DFT results

At the r2SCAN level, VIrGe [F-43m] shows a mean on site force constant (V) of 211 N/m, a mean on site force constant (Ir) of 277 N/m and a mean on site force constant (Ge) of 184 N/m.